{"formula": "Nb₃Mn₅Al₂", "sg": "I4/m, no. 87", "case": "u: 8.0, double counting: fixed, bands: r2scan, kelvin: 600", "xc": "r²SCAN+DMFT at 600 K with U = 8 eV and a fixed double counting", "magnetic ions' share of the states at the poorer edge of the gap by DMFT, taken as 0 if there is no gap or a wide band sets it [%]": 0.00}
{"formula": "MnFe2Ge2", "sg": "Pmma", "xc": "r²SCAN+DMFT at 600 K with a fixed double counting", "magnetic ions' share of the states at the poorer edge of the gap by DMFT, taken as 0 if there is no gap or a wide band sets it [%]": 0.00, "mean lasting moment of the Mn atoms by DMFT [μB]": 2.99}